First-principles data

crystal	space group	case	theory	work function [eV]
orthorhombic B4 Nb1 V2	#71	(011) face, top layer a half layer of Nb, then V	r2SCAN meta-GGA	3.80
hexagonal Au1 La1 Sn1	#186	(10$\bar{1}$0) face, top layer AuSn, then 2 La	r2SCAN meta-GGA	4.14